Relaxed structures from a DFT study of As on O's site at the threading screw (c-type) dislocation in ZnO (P63mc)

They can include metastable forms and reference structures, such as a clean host or a free molecule. Learned potentials proposed many of the starting structures, and made any amorphous part.

The defect in the dipole's cell (AsO335Zn336, charge -1), relaxed in r2SCAN:
672
Lattice="17.7143 -19.567 2.6031 20.9673 19.567 -2.603 0 0 10.4225" pbc="T T T"
O 27.659 12.116 -1.491
O 18.032 12.136 -1.373
O 21.241 12.128 -1.252
O 24.455 12.131 -1.292
O 16.416 14.941 -1.332
O 22.859 14.946 -1.089
O 19.634 14.952 -1.126
Zn 14.751 10.262 -1.047
Zn 27.704 10.237 -0.917
Zn 16.385 7.497 -0.846
Zn 26.069 7.451 -0.782
Zn 17.994 10.259 -0.778
Zn 16.367 13.028 -0.831
O 21.252 17.75 -0.817
Zn 19.596 7.453 -0.662
Zn 21.226 10.245 -0.667
Zn 24.464 10.249 -0.714
Zn 26.103 13.038 -0.701
Zn 17.971 4.664 -0.575
Zn 22.837 7.45 -0.641
Zn 19.616 13.044 -0.623
Zn 22.857 13.04 -0.584
Zn 21.206 4.667 -0.477
Zn 24.454 4.654 -0.542
Zn 17.987 15.817 -0.491
Zn 21.244 15.826 -0.38
Zn 19.59 1.889 -0.232
Zn 22.815 1.888 -0.219
O 5.145 4.656 -0.112
Zn 1.914 0.897 0.1
Zn 5.142 0.888 0.096
Zn 37.366 0.895 0.146
O 32.44 1.905 0.106
O 8.312 4.788 0.084
Zn 14.573 -0.887 0.179
Zn 27.531 -0.856 0.244
Zn 8.332 0.845 0.187
O 9.772 2.143 0.17
O 34.095 4.672 0.198
Zn 34.145 0.852 0.272
O 9.996 7.477 0.422
Zn 16.335 -3.666 0.512
Zn 6.745 3.666 0.498
Zn 26.031 -3.672 0.552
O 11.649 4.665 0.606
O 11.6 10.284 0.576
O 30.979 -4.629 0.725
O 30.831 4.64 0.69
Zn 11.538 1.544 0.75
O 13.213 7.488 0.794
Zn 13.125 -3.593 0.85
Zn 30.608 -1.357 0.908
Zn 32.562 3.744 0.945
Zn 9.834 3.935 0.927
Zn 8.288 6.59 0.858
O 29.244 7.44 0.906
O 14.808 10.298 0.934
Zn 27.595 -6.578 0.951
Zn 29.143 -3.945 0.983
O 8.29 -4.624 1.088
O 29.295 1.813 1.13
O 13.442 2.008 1.076
O 14.826 4.711 1.143
O 16.418 7.487 1.132
O 27.637 10.236 1.063
O 16.415 13.111 1.146
Zn 11.57 -6.509 1.237
O 9.967 -1.724 1.205
O 27.603 4.642 1.172
Zn 11.54 6.541 1.222
O 26.015 7.445 1.195
O 18.019 10.288 1.199
Zn 31.104 1.207 1.284
Zn 30.919 6.503 1.338
O 19.602 7.446 1.315
O 22.815 7.443 1.338
O 21.221 10.264 1.311
O 24.428 10.27 1.264
O 26.05 13.084 1.28
Zn 9.956 -9.332 1.374
Zn 30.862 -6.501 1.362
O 5.117 -4.622 1.408
O 32.534 -1.85 1.372
O 17.977 4.621 1.404
O 24.42 4.616 1.44
Zn 13.137 9.356 1.397
O 19.631 13.088 1.354
O 22.837 13.081 1.394
Zn 9.982 -3.699 1.506
O 21.194 4.625 1.502
Zn 29.308 9.308 1.533
O 18.037 15.898 1.486
Zn 8.359 -6.519 1.611
O 6.732 -1.817 1.58
O 26.074 1.801 1.634
Zn 29.29 3.742 1.568
Zn 14.737 12.158 1.573
O 21.244 15.886 1.597
O 3.523 -1.817 1.747
O 35.717 -1.803 1.745
O 16.337 1.775 1.666
O 19.569 1.813 1.748
Zn 13.142 3.835 1.659
Zn 27.681 6.537 1.705
Zn 14.748 6.599 1.663
Zn 16.361 9.362 1.718
Zn 27.677 12.074 1.749
Zn 32.439 -3.771 1.795
O 22.815 1.815 1.76
Zn 26.063 9.315 1.803
Zn 17.961 6.527 1.91
Zn 24.445 6.52 1.949
Zn 19.592 9.326 1.901
Zn 22.836 9.321 1.932
Zn 17.982 12.139 1.859
Zn 24.465 12.119 1.941
Zn 16.362 14.934 1.875
Zn 6.775 -3.746 2.006
Zn 16.321 3.727 1.998
Zn 26.069 3.732 2.048
Zn 21.202 6.529 2.012
Zn 21.227 12.115 1.981
O 17.906 -0.992 2.077
O 21.174 -0.977 2.07
O 24.43 -0.981 2.101
O 1.916 0.973 2.082
O 5.163 0.98 2.083
O 37.365 0.976 2.126
Zn 19.62 14.904 2.111
Zn 22.86 14.901 2.144
Zn 3.526 -3.741 2.181
O 14.549 -1.048 2.209
O 27.649 -0.998 2.236
Zn 11.079 -0.645 2.249
O 8.374 1.011 2.187
Zn 19.565 3.739 2.181
Zn 22.814 3.738 2.193
Zn 8.284 -0.928 2.274
Zn 27.708 0.945 2.294
Zn 14.614 0.961 2.287
O 34.157 0.988 2.252
O 19.613 -14.912 2.436
O 19.567 -3.755 2.357
O 22.823 -3.751 2.381
Zn 5.15 -0.961 2.444
Zn 34.066 -0.987 2.44
Zn 21.262 17.684 2.408
O 16.357 -14.913 2.532
O 21.202 -6.528 2.548
O 16.316 -3.758 2.49
O 26.086 -3.744 2.541
Zn 1.915 -0.956 2.498
Zn 37.347 -0.96 2.509
Zn 17.942 0.946 2.453
Zn 21.19 0.952 2.483
Zn 24.455 0.96 2.46
O 6.767 3.758 2.488
O 17.98 -12.131 2.624
O 21.223 -12.117 2.597
O 19.592 -9.326 2.632
O 17.963 -6.534 2.6
O 24.432 -12.071 2.72
O 16.358 -9.345 2.745
O 22.823 -9.303 2.669
O 24.454 -6.528 2.652
O 11.55 1.12 2.69
O 14.738 -12.117 2.806
O 14.726 -6.583 2.805
O 13.079 -3.806 2.838
Zn 16.277 -1.81 2.842
Zn 19.545 -1.832 2.792
Zn 22.793 -1.825 2.814
Zn 3.539 1.827 2.809
O 8.356 6.575 2.834
O 26.075 -9.323 2.863
O 27.682 -6.545 2.925
O 29.313 -3.832 2.932
Zn 6.744 1.827 2.913
O 32.438 3.679 2.933
O 9.958 3.855 2.878
Zn 18.006 -15.883 3.015
Zn 21.231 -15.889 2.992
O 13.108 -9.334 3.009
Zn 26.004 -1.806 2.958
Zn 35.797 1.814 2.953
O 11.486 -12.131 3.122
Zn 17.966 -4.626 3.112
Zn 21.19 -4.623 3.056
Zn 24.423 -4.619 3.143
Zn 5.119 4.635 3.109
Zn 14.788 -15.898 3.184
Zn 19.612 -13.083 3.179
Zn 22.823 -13.082 3.228
Zn 19.594 -7.444 3.221
O 11.497 -6.522 3.217
Zn 29.1 -1.917 3.234
As 31.104 -0.268 3.237
Zn 9.83 1.924 3.213
O 11.603 6.509 3.204
Zn 16.39 -13.082 3.28
Zn 18.001 -10.275 3.294
Zn 21.208 -10.26 3.26
Zn 16.394 -7.467 3.342
Zn 22.806 -7.423 3.253
O 30.934 -6.45 3.345
Zn 14.773 -4.683 3.308
Zn 32.697 1.793 3.341
O 30.849 6.448 3.32
Zn 24.403 -10.225 3.386
O 9.89 -9.326 3.353
Zn 26.009 -7.445 3.445
Zn 13.193 -1.945 3.404
Zn 34.142 4.618 3.413
Zn 8.264 4.69 3.392
O 13.207 9.31 3.376
Zn 13.177 -13.054 3.535
Zn 14.78 -10.261 3.48
Zn 27.591 -4.653 3.459
O 9.778 -3.846 3.475
O 29.254 9.287 3.513
Zn 27.646 -10.222 3.648
Zn 13.172 -7.464 3.638
O 8.26 -6.557 3.592
O 13.136 3.59 3.627
O 29.138 3.73 3.567
O 14.783 6.472 3.636
Zn 9.928 7.461 3.641
O 14.817 12.134 3.55
O 27.614 6.531 3.685
O 16.405 9.305 3.695
O 27.643 12.094 3.727
Zn 11.56 -10.273 3.786
Zn 29.251 -7.406 3.767
Zn 11.552 -4.637 3.812
O 32.536 -3.585 3.781
O 26.029 9.316 3.78
Zn 11.539 10.273 3.811
O 18.023 12.13 3.836
Zn 30.902 4.567 3.902
Zn 11.479 4.654 3.859
O 17.989 6.477 3.888
O 24.413 6.491 3.929
O 19.614 9.304 3.879
O 22.829 9.31 3.91
O 24.452 12.138 3.919
O 16.431 14.965 3.851
Zn 9.958 -7.468 4.006
Zn 30.819 -4.589 3.993
O 6.697 -3.651 3.996
O 11.354 -1.371 3.967
O 16.357 3.652 3.976
O 25.991 3.672 4.036
O 21.202 6.495 3.989
Zn 13.12 7.457 4.042
O 21.238 12.127 3.96
Zn 29.317 7.422 4.127
O 19.639 14.945 4.091
O 22.865 14.949 4.124
O 3.488 -3.679 4.16
O 19.567 3.686 4.158
O 22.78 3.69 4.171
Zn 14.745 10.264 4.164
Zn 9.57 -2.148 4.34
O 8.2 -0.788 4.255
O 14.593 0.838 4.284
O 27.323 0.786 4.286
Zn 14.677 4.621 4.333
Zn 27.697 10.215 4.303
Zn 8.288 -4.772 4.372
O 5.089 -0.876 4.422
O 30.088 0.666 4.378
O 17.903 0.889 4.428
O 24.294 0.871 4.435
Zn 12.752 1.731 4.352
Zn 28.726 2.085 4.444
Zn 27.613 4.733 4.417
Zn 16.34 7.448 4.36
Zn 26.045 7.468 4.434
Zn 17.975 10.249 4.426
Zn 16.364 13.053 4.361
O 21.275 17.751 4.39
O 1.896 -0.886 4.475
O 37.37 -0.879 4.487
O 34.181 -0.846 4.452
O 21.128 0.892 4.459
Zn 19.571 7.45 4.545
Zn 21.214 10.244 4.544
Zn 24.453 10.258 4.498
Zn 26.099 13.046 4.511
Zn 5.126 -4.661 4.635
Zn 17.917 4.651 4.638
Zn 22.817 7.456 4.572
Zn 19.608 13.035 4.588
Zn 22.852 13.043 4.629
Zn 32.471 -1.82 4.669
Zn 21.168 4.671 4.733
Zn 24.407 4.671 4.672
Zn 17.992 15.809 4.727
O 16.334 -1.883 4.83
O 19.566 -1.882 4.773
O 22.81 -1.884 4.794
O 3.551 1.878 4.79
Zn 16.215 1.861 4.793
Zn 21.248 15.826 4.827
Zn 6.705 -1.875 4.905
O 26.071 -1.877 4.936
Zn 35.757 -1.895 4.944
O 6.846 1.868 4.896
Zn 25.873 1.899 4.929
O 35.697 1.883 4.938
O 17.986 -15.813 4.995
O 21.235 -15.817 4.972
O 21.205 -4.655 5.035
Zn 3.509 -1.885 4.986
Zn 19.509 1.886 4.968
Zn 22.726 1.894 4.99
O 17.954 -4.659 5.091
O 24.469 -4.654 5.125
O 10.177 1.889 5.145
O 5.171 4.647 5.091
O 14.733 -15.82 5.164
O 19.607 -13.035 5.158
O 22.844 -13.027 5.209
O 21.22 -10.236 5.239
O 19.592 -7.448 5.199
O 22.838 -7.432 5.231
O 29.288 -1.976 5.151
O 16.355 -13.037 5.259
O 17.987 -10.261 5.272
O 16.377 -7.501 5.319
O 14.787 -4.788 5.287
Zn 17.956 -0.888 5.301
Zn 21.184 -0.897 5.298
Zn 24.421 -0.888 5.337
Zn 1.924 0.902 5.314
Zn 5.182 0.893 5.313
O 32.476 1.965 5.309
Zn 18.029 -17.735 5.436
O 24.452 -10.222 5.362
O 26.08 -7.454 5.42
O 27.719 -4.681 5.426
O 13.327 -2.142 5.377
Zn 27.741 -0.868 5.402
Zn 14.768 -0.845 5.395
Zn 8.523 0.886 5.393
Zn 37.361 0.894 5.364
O 8.423 4.66 5.361
O 34.085 4.688 5.39
O 13.108 -13.057 5.513
O 14.729 -10.26 5.459
Zn 34.121 0.864 5.516
O 27.708 -10.236 5.626
O 13.101 -7.478 5.621
Zn 19.585 -3.681 5.591
Zn 22.821 -3.686 5.607
O 10.009 7.461 5.62
Zn 19.62 -14.937 5.668
O 29.342 -7.442 5.747
Zn 16.355 -3.668 5.701
Zn 6.762 3.665 5.73
Zn 16.395 -14.938 5.762
Zn 21.215 -12.115 5.83
O 11.496 -10.289 5.767
Zn 17.987 -6.488 5.827
Zn 21.204 -6.48 5.783
O 11.45 -4.662 5.808
Zn 26.056 -3.669 5.769
O 11.638 4.661 5.831
O 11.599 10.267 5.79
Zn 18.003 -12.138 5.859
Zn 19.602 -9.302 5.864
Zn 22.81 -9.283 5.906
Zn 24.432 -6.475 5.888
O 30.791 4.615 5.894
Zn 14.779 -12.139 6.034
Zn 24.404 -12.092 5.968
Zn 16.398 -9.349 5.982
O 9.884 -7.481 5.988
O 30.973 -4.614 5.966
Zn 11.561 -1.543 5.958
O 13.201 7.462 6.018
Zn 26.035 -9.305 6.096
Zn 14.809 -6.59 6.059
Zn 27.648 -6.505 6.146
Zn 13.265 -3.934 6.132
Zn 30.746 1.426 6.08
Zn 9.972 3.592 6.068
Zn 8.341 6.501 6.052
O 29.238 7.457 6.109
O 14.806 10.276 6.142
Zn 13.163 -9.346 6.239
Zn 29.247 -3.606 6.161
Zn 32.562 3.767 6.178
O 8.271 -4.705 6.346
O 9.657 -2.005 6.284
O 14.803 4.629 6.306
O 16.4 7.457 6.336
O 27.653 10.278 6.282
O 16.441 13.046 6.34
Zn 11.556 -12.162 6.357
Zn 11.558 -6.538 6.421
O 13.128 1.726 6.418
O 28.883 2.02 6.399
O 27.557 4.719 6.393
O 26.003 7.484 6.41
O 18.021 10.256 6.403
Zn 11.525 6.51 6.46
Zn 30.909 6.498 6.527
O 19.602 7.442 6.524
O 22.814 7.45 6.55
O 21.225 10.265 6.522
O 24.43 10.287 6.476
O 26.067 13.101 6.49
Zn 9.96 -9.35 6.584
Zn 30.85 -6.479 6.58
O 5.117 -4.613 6.614
O 17.972 4.628 6.62
Zn 13.138 9.334 6.606
O 19.637 13.08 6.566
O 22.846 13.087 6.606
O 32.544 -1.715 6.66
Zn 13.114 3.701 6.723
O 21.19 4.629 6.712
O 24.405 4.627 6.651
Zn 29.315 9.323 6.744
O 18.044 15.891 6.711
O 16.359 1.821 6.79
Zn 14.735 6.522 6.835
Zn 14.743 12.136 6.771
O 21.26 15.886 6.805
Zn 8.349 -6.594 6.861
Zn 9.957 -3.833 6.864
Zn 32.449 -3.723 6.925
O 6.764 -1.771 6.877
O 35.785 -1.818 6.935
O 19.558 1.821 6.949
O 25.967 1.795 6.904
Zn 29.241 3.861 6.902
Zn 27.669 6.597 6.943
Zn 16.357 9.334 6.919
O 3.535 -1.81 6.966
O 22.775 1.819 6.971
Zn 26.073 9.354 7.018
Zn 17.958 6.534 7.119
Zn 19.602 9.318 7.113
Zn 22.843 9.327 7.143
Zn 18.005 12.099 7.071
Zn 16.423 14.834 7.11
Zn 6.777 -3.724 7.207
Zn 16.318 3.748 7.221
Zn 21.204 6.532 7.223
Zn 24.446 6.531 7.163
Zn 21.239 12.115 7.192
Zn 24.482 12.136 7.152
O 17.938 -0.981 7.288
O 21.191 -0.977 7.282
O 24.451 -0.989 7.324
O 1.92 0.979 7.296
O 5.191 0.994 7.296
O 37.34 0.981 7.347
Zn 26.059 3.739 7.252
Zn 19.641 14.897 7.317
O 17.999 -17.684 7.416
Zn 3.531 -3.737 7.398
O 14.725 -1.01 7.395
O 8.55 1.05 7.424
Zn 19.564 3.743 7.386
Zn 22.809 3.742 7.406
Zn 22.881 14.909 7.354
O 27.811 -1.056 7.467
Zn 8.488 -0.961 7.499
Zn 12.017 0.646 7.462
Zn 14.81 0.928 7.485
Zn 27.631 0.921 7.501
O 34.064 1.02 7.508
O 19.622 -14.914 7.648
O 19.58 -3.755 7.571
O 22.832 -3.763 7.588
Zn 34.235 -0.939 7.648
Zn 21.294 17.678 7.627
O 16.36 -14.909 7.742
O 16.333 -3.76 7.692
Zn 1.929 -0.95 7.715
Zn 37.391 -0.955 7.729
Zn 5.163 -0.945 7.67
Zn 31.41 -0.612 7.666
Zn 24.378 0.946 7.702
Zn 17.939 0.959 7.652
Zn 21.162 0.951 7.699
O 6.782 3.757 7.708
O 17.984 -12.133 7.837
O 21.235 -12.126 7.809
O 19.598 -9.333 7.843
O 17.969 -6.543 7.808
O 21.209 -6.538 7.761
O 26.086 -3.764 7.75
O 24.473 -12.121 7.943
O 22.838 -9.324 7.883
O 24.456 -6.535 7.866
O 11.547 -1.119 7.899
O 14.738 -12.114 8.013
O 16.36 -9.347 7.959
O 14.743 -6.576 8.035
Zn 19.567 -1.831 8.008
Zn 22.808 -1.839 8.018
O 30.85 1.163 8.04
Zn 3.555 1.834 8.011
O 8.37 6.58 8.027
O 26.079 -9.337 8.071
O 27.695 -6.565 8.121
O 13.141 -3.854 8.083
Zn 16.357 -1.829 8.118
Zn 26.074 -1.818 8.089
Zn 6.823 1.81 8.059
O 10.02 3.807 8.056
Zn 18.009 -15.878 8.225
Zn 21.246 -15.885 8.202
O 13.106 -9.331 8.218
O 29.336 -3.773 8.152
Zn 35.761 1.84 8.151
O 32.493 3.811 8.158
O 11.481 -12.128 8.337
Zn 17.982 -4.636 8.312
Zn 21.201 -4.632 8.267
Zn 5.133 4.624 8.332
Zn 14.778 -15.883 8.379
Zn 19.618 -13.084 8.392
Zn 22.835 -13.091 8.444
Zn 19.6 -7.451 8.432
O 11.495 -6.506 8.403
Zn 24.427 -4.625 8.365
Zn 13.269 -1.924 8.42
O 11.601 6.522 8.44
Zn 16.389 -13.079 8.492
Zn 18.005 -10.279 8.509
Zn 21.215 -10.268 8.472
Zn 22.814 -7.439 8.463
Zn 32.595 1.907 8.538
Zn 8.325 4.681 8.528
O 30.85 6.491 8.51
Zn 24.422 -10.26 8.59
O 9.893 -9.302 8.565
Zn 16.408 -7.475 8.567
Zn 26.02 -7.454 8.643
O 30.925 -6.481 8.563
Zn 14.835 -4.69 8.595
Zn 27.627 -4.663 8.599
Zn 9.906 1.945 8.619
Zn 34.197 4.669 8.639
O 13.208 9.326 8.586
Zn 13.177 -13.048 8.748
Zn 14.778 -10.26 8.692
Zn 29.174 -1.907 8.681
O 13.319 3.847 8.692
O 29.254 9.294 8.722
Zn 13.169 -7.459 8.839
O 8.312 -6.464 8.836
O 9.96 -3.586 8.832
O 14.835 6.559 8.816
O 14.825 12.13 8.753
Zn 27.645 -10.245 8.856
O 32.629 -3.765 8.891
O 29.244 3.671 8.872
O 27.64 6.493 8.918
Zn 9.924 7.46 8.862
O 16.424 9.337 8.899
Zn 11.557 -10.267 9.001
Zn 29.246 -7.426 8.986
Zn 11.545 4.637 9.032
O 26.042 9.308 8.994
Zn 11.535 10.266 9.019
Zn 11.618 -4.651 9.062
Zn 30.952 4.633 9.125
O 18.009 6.488 9.101
O 24.431 6.481 9.141
O 19.625 9.306 9.092
O 22.837 9.306 9.121
Zn 9.976 -7.449 9.239
Zn 30.854 -4.605 9.154
O 6.734 -3.646 9.184
O 11.745 1.37 9.182
O 16.398 3.654 9.211
O 26.034 3.663 9.234
O 21.219 6.491 9.201
Zn 13.137 7.469 9.234
Zn 29.32 7.433 9.348
O 3.515 -3.679 9.376
O 31.005 -1.274 9.375
O 19.605 3.683 9.365
O 22.816 3.684 9.384
Zn 8.417 -4.614 9.538
O 8.5 -0.837 9.497
O 14.897 0.789 9.466
O 27.67 0.814 9.519
Zn 29.375 1.798 9.462
Zn 6.752 -7.435 9.558
Zn 10.346 -1.729 9.563
O 5.179 -0.889 9.646
O 34.226 -0.848 9.629
O 18.007 0.879 9.63
Zn 13.527 2.149 9.555
Zn 27.687 4.656 9.617
Zn 14.808 4.773 9.591
O 1.931 -0.897 9.692
O 37.393 -0.886 9.706
O 21.204 0.893 9.677
O 24.427 0.89 9.677
Zn 5.172 -4.641 9.848
Zn 32.753 -2.089 9.836
Zn 6.876 -1.857 10.006
O 19.535 -1.879 9.988
O 22.781 -1.886 9.998
O 3.529 1.879 9.991
O 6.763 1.882 10.047
O 16.247 -1.868 10.101
O 26 -1.899 10.078
Zn 16.393 1.876 10.117
Zn 26.088 1.876 10.068
O 35.709 1.886 10.13
O 17.993 -15.809 10.204
O 21.244 -15.81 10.18
O 21.184 -4.653 10.246
Zn 3.57 -1.881 10.189
Zn 35.799 -1.908 10.192
O 24.439 -4.658 10.345
O 17.923 -4.65 10.295
O 14.746 -15.8 10.36
O 19.605 -13.03 10.369
O 22.841 -13.038 10.421
O 21.21 -10.237 10.45
O 19.573 -7.441 10.41
O 22.819 -7.437 10.44
O 12.918 -1.889 10.352
O 16.36 -13.027 10.471
O 17.972 -10.242 10.486
O 16.336 -7.449 10.542
Zn 17.911 -0.892 10.517
Zn 21.16 -0.899 10.511
Zn 24.381 -0.893 10.54
Zn 18.022 -17.73 10.638
O 24.437 -10.238 10.566
O 26.04 -7.492 10.62
O 27.613 -4.784 10.577
O 14.673 -4.66 10.564
O 28.99 -2.15 10.646
O 13.128 -13.013 10.725
O 14.73 -10.235 10.669
O 27.702 -10.238 10.838
O 13.087 -7.461 10.818
Zn 19.564 -3.681 10.801
Zn 22.799 -3.684 10.823
Zn 19.628 -14.934 10.879
Zn 16.408 -14.93 10.973
Zn 21.217 -12.117 11.041
O 11.497 -10.264 10.978
O 29.326 -7.441 10.971
Zn 17.974 -6.477 11.045
Zn 21.191 -6.48 10.993
O 11.457 -4.659 11.034
Zn 18.005 -12.122 11.069
Zn 19.597 -9.297 11.076
Zn 22.805 -9.289 11.113
Zn 24.415 -6.484 11.093
Zn 14.797 -12.109 11.249
Zn 24.411 -12.11 11.166
Zn 16.387 -9.307 11.192
O 9.893 -7.459 11.214
Zn 26.015 -9.333 11.307
Zn 14.754 -6.501 11.253
Zn 13.164 -9.32 11.45
Zn 11.562 -12.137 11.561
O 18 -17.683 12.618
